crystal, space group, method, lowest optical phonon frequency at Γ (imaginary shown as negative) [cm^-1]
KLi3H4Se4, P2, PET-OMAD-S (machine-learned potential), 28.83